First-principles data

- hexagonal HfZrN₂ in P6̄m2, V_N⁰ center, 36-atom cell, from the pure elements: GGA-PBEsol formation energy E_f 3.7 eV
- PtPdGeSi in Pmc21: SevenNet-l3i5 (machine-learned potential) B0 139 GPa
- (112̄0)-oriented trigonal CdHgSTe surface in P3m1, 4.4 Å film: GGA-PBE (remark: doubtful: it includes the strain energy of another functional's geometry) surface energy σ 0.1 J m-2
- monoclinic HfW₂NbO₈ in P2/m, V_W⁰ center, 24-atom cell: r²SCAN electronic DOS in a window of about ±0.4 eV centered on the Fermi energy 0.230 states/eV per atom
- orthorhombic Ge₇Si₃ in Imm2, V_Si⁰ center (next to 2 Ge and 2 Si), 30-atom cell: GGA-PBEsol mean radial shift ⟨Δr⟩ of the defect's first neighbours (negative if inward) -0.482 Å, largest displacement magnitude among host-lattice atoms 0.612 Å
- trigonal B₆P₅N in P31m: GGA-PBE crystal density 3.029 g/cc, average nearest-neighbor distance ⟨dNN⟩ 1.805 Å, cell length a 5.367 Å, unit-cell parameter c 5.136 Å, mean separation ⟨d⟩ between nitrogen and its 4 closest neighbors 1.634 Å, mean separation ⟨d⟩ between phosphorus and its 4 closest neighbors 1.971 Å
- wurtzite aluminum nitride in P6₃mc, O_N center, 25% O: LDA calculated largest energy gap near the Fermi level 2.598 eV, calculated electronic gap between occupied and empty levels 0.000 eV; vs experiment: undoped AlN (hexagonal, P63mc): band gap 6.28 eV (0 K)
- monoclinic Al₅PSb₂As₂ in Cm: GGA-PBEsol average volume per atom 25 A^3/atom
- rock-salt niobium carbide in Fm3̄m, V_Nb⁰ center, 54-atom cell, C-rich: r²SCAN (remark: doubtful) formation energy E_f 2.7 eV
- tetragonal Nb₃MoCN₂ in I4mm, V_Nb⁰ center (5-fold site), 35-atom cell, from the pure elements: r²SCAN formation energy E_f 2.4 eV
- Hg3SeTe2 in I-4m2, (100) surface, 9.0 Å film: GGA-PBE (remark: doubtful: it includes the strain energy of another functional's geometry) surface energy σ 0.1 J m-2
- (112̄0)-oriented rhombohedral nickel monoaluminide surface in R3̄m, 8.2 Å film: LDA electronic DOS in a window of about ±0.2 eV centered on the Fermi energy 0.590 states/eV per atom
- (112̄0)-oriented rhombohedral AgAl₆ surface in R3̄, 3.8 Å film: LDA vacuum work function 4.5 eV
- (112̄0)-oriented trigonal Ga₂AlPAs₂ surface in P3m1, 4.0 Å film: HSE06@PBE ionization potential 5.9 eV
- SnGeSi4O12 in C222: GGA-PBEsol calculated bandgap 3.6 eV
- TaNbTc₂, (110) slab, about 9 Å thick, with Hf for the outermost Ta: GGA-PBE average nearest-neighbor distance ⟨dNN⟩ 2.683 Å, thickness excluding van der Waals radii 6.948 Å, nearest-neighbour distance from a substitution site to the rest of the slab 2.793 Å
- BeCdSn2P4 in I-4: GGA-PBE average volume per atom 23 A^3/atom
- hexagonal Mo₂SSe₃ in P6̄m2: HSE06@PBE calculated largest energy gap near the Fermi level 0.853 eV, calculated electronic gap between occupied and empty levels 0.853 eV
- zirconium titanate, (001) slab, about 8 Å thick ({001} on the underlying tetragonal axes): GGA-PBE CBM depth below vacuum 3.8 eV
- tetragonal Hf₂Ni₂PbSi in P4̄m2: GGA-PBEsol average volume per atom 17 A^3/atom
- SnGeTe₄, 2D sheet: GGA-PBEsol formation energy 0.0 eV per atom
- copper(I) iodide-V, 2D sheet, 3 layers: GLLB-SC mh* (harmonic average over directions) 0.497 m₀
- (010)-oriented orthorhombic RuIrGe₂ surface in Pmn2₁, 17.6 Å film: GGA-PBEsol average nearest-neighbor distance ⟨dNN⟩ 2.477 Å, slab thickness between the outermost nuclei 16.72 Å, shortest interatomic distance 2.448 Å
- monoclinic GaB₃N₃As in Cm, 2D sheet, 1 layer: LDA electron effective mass 0.58 m₀
- Al2TaNbTe8, sheet: GGA-PBE vacuum work function 4.7 eV
- (100)-oriented orthorhombic TiMo surface in Cmmm, 4.8 Å film: PBE+rVV10L calculated bandgap 0.0 eV
- zinc-blende AlP in F-43m, (110) surface, 5.8 Å film: GGA-PBE CBM depth below vacuum 5.1 eV
- pyrite-type SnO2 in Pa-3: MS2 calculated largest energy gap near the Fermi level 0.891 eV, calculated electronic gap between occupied and empty levels 0.891 eV; vs experiment: SnO2 (phase not stated): band gap 3.5 eV (approximate value, undoped n-type)
- (010)-oriented orthorhombic TaNb₂CN₂ surface in Imm2, 6.6 Å film: r²SCAN vacuum work function 3.1 eV
- Al3GaAs4 in P-43m: r²SCAN formation energy -0.6 eV per atom
- (110)-oriented tetragonal CoAgAl₂ surface in P4/mmm, 4.1 Å film: LDA (remark: doubtful) degree of spin polarisation around EF -14.71 %
- cubic W₃Au in Fm3̄m: EAM (force field) (remark: doubtful: the cell and its end members may not have kept one structure) ΔE_mix vs. Im3̄m Au and Im3̄m W 472.2 meV per atom